1. amorphous-phase InGaZnO4, Zn atom (bonded to 4 O; 3.09 Å from the defect) at interstitial H (charge +1; as a hydroxyl; nearest metals Ga at 2.4 Å, Zn at 2.6 Å, Ga at 2.6 Å, Ga at 3.1 Å and Zn at 3.1 Å): LAK on r2SCAN geometries (remark: such values missed their lab check; a learned potential made the glass) ⁶⁷Zn quadrupole coupling constant (C_Q) -18.0 MHz
2. amorphous In-Zn oxide (In:Zn = 1:3), Zn atom (neighbours O at 1.93, 1.95, 1.97 and 2.16 Å; nearest metal Zn at 2.98 Å; 2.23 Å from the defect) at interstitial H (charge +1; as a hydroxyl; nearest metals Zn at 2.2 Å, Zn at 2.3 Å, In at 2.7 Å, In at 2.8 Å and Zn at 2.9 Å): LAK on r2SCAN geometries (remark: such values missed their lab check; a learned potential made the glass) ⁶⁷Zn quadrupole coupling constant (C_Q) 24.8 MHz, asymmetry parameter η of the electric field gradient tensor 0.53
3. amorphous mixed oxide of indium, gallium and zinc in the atomic proportions 1:3:6, Zn atom (bonded to 5 O; to 6 O without the defect; 3.47 Å from the defect) at an O vacancy holding one H (charge +1; as H on metal; the missing O was bonded to 2 In, 1 Ga and 1 Zn; nearest metals In at 1.8 Å, Zn at 2.2 Å, Ga at 2.2 Å, In at 2.5 Å and Zn at 3.4 Å): LAK on r2SCAN geometries (remark: such values missed their lab check; a learned potential made the glass; includes a lasting rearrangement of the glass) ⁶⁷Zn quadrupole coupling constant (C_Q) -22.3 MHz
4. amorphous oxide of Ga and Zn in the atomic ratio 1:1, Zn atom (neighbours O at 1.96, 2.04 and 2.35 Å; H at 1.60 Å; nearest metal Ga at 2.64 Å; 1.6 Å from the defect) at an O vacancy holding one H (charge -1; as H on metal; the missing O was bonded to 1 Ga and 3 Zn; nearest metals Ga at 1.5 Å, Zn at 1.7 Å, Zn at 1.8 Å, Zn at 2.0 Å and Ga at 3.3 Å): LAK on r2SCAN geometries (remark: such values missed their lab check; a learned potential made the glass; metals trap two of the electrons, and in HSE06 such forms are almost never as stable as charge +1) ⁶⁷Zn quadrupole coupling constant (C_Q) -27.9 MHz, asymmetry parameter η of the electric field gradient tensor 0.71
5. amorphous oxide of In and Zn in the atomic ratio 1:2, Zn atom (bonded to 3 O; to 4 O without the defect; 3.59 Å from the defect) at interstitial H (charge -1; as a hydroxyl; nearest metals Zn at 2.5 Å, Zn at 2.5 Å, Zn at 2.7 Å, In at 2.9 Å and Zn at 3.1 Å): LAK on r2SCAN geometries (remark: such values missed their lab check; a learned potential made the glass; it may ionize in a larger cell; metals trap two of the electrons, and in HSE06 such forms are almost never as stable as charge +1; includes a lasting rearrangement of the glass) ⁶⁷Zn quadrupole coupling constant (C_Q) 23.7 MHz
6. amorphous In-Ga-Zn oxide (In:Ga:Zn = 2:1:3), Zn atom (bonded to 4 O at 1.92 to 2.04 Å), defect-free, quenched sample 2: HSE06 on r2SCAN geometries (remark: such values missed their lab check; a learned potential made the glass) ⁶⁷Zn quadrupole coupling constant (C_Q) 16.3 MHz
7. amorphous In-Ga-Zn oxide (In:Ga:Zn = 1:1:4), Zn atom (bonded to 5 O; 3.81 Å from the defect) at interstitial H (charge +1; as a hydroxyl; nearest metals Zn at 2.5 Å, Zn at 2.5 Å, Zn at 2.6 Å, Zn at 2.7 Å and Ga at 3.2 Å): HSE06 on r2SCAN geometries (remark: such values missed their lab check; a learned potential made the glass) ⁶⁷Zn quadrupole coupling constant (C_Q) 18.2 MHz
8. amorphous mixed oxide of indium, gallium and zinc in the atomic proportions 1:3:2, Zn atom (bonded to 6 O; 2.73 Å from the defect) at interstitial H (charge +1; as a hydroxyl; nearest metals Zn at 2.4 Å, In at 2.4 Å, Zn at 2.5 Å, Zn at 2.7 Å and Zn at 2.7 Å): r2SCAN (remark: such values missed their lab check; a learned potential made the glass) ⁶⁷Zn quadrupole coupling constant (C_Q) 12.1 MHz, asymmetry parameter η of the electric field gradient tensor 0.79
9. amorphous mixed oxide of indium, gallium and zinc in the atomic proportions 5:1:6, Zn atom (bonded to 4 O; 3.64 Å from the defect) at an O vacancy (charge +2; the missing O was bonded to 2 In and 2 Zn; nearest metals In at 2.2 Å, Zn at 2.2 Å, Zn at 2.2 Å, In at 2.3 Å and Zn at 3.6 Å): HSE06 on r2SCAN geometries (remark: such values missed their lab check; a learned potential made the glass; includes a lasting rearrangement of the glass) ⁶⁷Zn quadrupole coupling constant (C_Q) -13.8 MHz
10. amorphous mixed oxide of indium, gallium and zinc in the atomic proportions 3:1:1, Zn atom (neighbours O at 1.91, 1.94 and 2.01 Å; H at 1.70 Å; nearest metal Zn at 2.97 Å; 1.7 Å from the defect) at interstitial H (charge -1; as H on metal; nearest metals Zn at 1.7 Å, In at 1.9 Å, Zn at 2.3 Å, In at 2.7 Å and In at 3.3 Å): r2SCAN (remark: such values missed their lab check; a learned potential made the glass; usually not the lowest form at this charge; includes a lasting rearrangement of the glass) ⁶⁷Zn quadrupole coupling constant (C_Q) -20.9 MHz, asymmetry parameter η of the electric field gradient tensor 0.85
11. amorphous mixed oxide of indium, gallium and zinc in the atomic proportions 2:1:1, Zn atom (bonded to 4 O; 2.76 Å from the defect) at an O vacancy (charge +2; the missing O was bonded to 1 In, 1 Ga and 2 Zn; nearest metals Zn at 1.9 Å, In at 2.4 Å, Zn at 2.8 Å, Ga at 2.8 Å and Ga at 3.6 Å): r2SCAN (remark: such values missed their lab check; a learned potential made the glass; includes a lasting rearrangement of the glass) ⁶⁷Zn quadrupole coupling constant (C_Q) 26.5 MHz, asymmetry parameter η of the electric field gradient tensor 0.66
12. amorphous mixed oxide of indium, gallium and zinc in the atomic proportions 1:1:2, Zn atom (bonded to 4 O; to 5 O without the defect; 2.24 Å from the defect) at an O vacancy (charge 0; the missing O was bonded to 1 Ga and 3 Zn; nearest metals Ga at 1.4 Å, Zn at 1.7 Å, Zn at 2.0 Å, Zn at 2.2 Å and In at 2.9 Å): r2SCAN (remark: such values missed their lab check; a learned potential made the glass) ⁶⁷Zn quadrupole coupling constant (C_Q) -16.6 MHz, asymmetry parameter η of the electric field gradient tensor 0.63
13. amorphous In-Zn oxide (In:Zn = 1:1), Zn atom (with a share of the trapped electrons; neighbours O at 1.95 and 1.96 Å; nearest metal Zn at 2.59 Å; 1.35 Å from the defect) at an O vacancy (charge 0; the missing O was bonded to 1 In and 3 Zn; nearest metals Zn at 1.4 Å, Zn at 1.8 Å, Zn at 1.9 Å, In at 2.3 Å and Zn at 3.0 Å): r2SCAN (remark: such values missed their lab check; a learned potential made the glass) ⁶⁷Zn quadrupole coupling constant (C_Q) 40.9 MHz, asymmetry parameter η of the electric field gradient tensor 0.16
14. amorphous mixed oxide of indium, gallium and zinc in the atomic proportions 4:2:3, Zn atom (bonded to 5 O; to 4 O without the defect; 2.36 Å from the defect) at interstitial H (charge -1; as a hydroxyl; nearest metals Zn at 2.4 Å, Zn at 2.4 Å, Ga at 2.5 Å, Zn at 2.6 Å and Ga at 2.8 Å): r2SCAN (remark: such values missed their lab check; a learned potential made the glass; it may ionize in a larger cell; metals trap two of the electrons, and in HSE06 such forms are almost never as stable as charge +1; the sign means little, as η is near 1) ⁶⁷Zn quadrupole coupling constant (C_Q) 32.0 MHz, asymmetry parameter η of the electric field gradient tensor 0.91
15. amorphous mixed oxide of indium, gallium and zinc in the atomic proportions 2:1:2, Zn atom (bonded to 4 O; 3.10 Å from the defect) at an O vacancy (charge +2; the missing O was bonded to 2 In and 1 Zn; nearest metals In at 2.3 Å, In at 2.4 Å, Zn at 2.8 Å, In at 2.8 Å and In at 3.1 Å): HSE06 on r2SCAN geometries (remark: such values missed their lab check; a learned potential made the glass) ⁶⁷Zn quadrupole coupling constant (C_Q) 29.3 MHz
16. amorphous oxide of Ga and Zn in the atomic ratio 1:5, Zn atom (bonded to 3 O; to 4 O without the defect; 3.64 Å from the defect) at interstitial H (charge -1; as a hydroxyl; nearest metals Zn at 2.4 Å, Zn at 2.4 Å, Zn at 2.6 Å, Zn at 2.6 Å and Zn at 3.3 Å): r2SCAN (remark: such values missed their lab check; a learned potential made the glass; it may ionize in a larger cell; metals trap two of the electrons, and in HSE06 such forms are almost never as stable as charge +1; includes a lasting rearrangement of the glass) ⁶⁷Zn quadrupole coupling constant (C_Q) 20.1 MHz, asymmetry parameter η of the electric field gradient tensor 0.48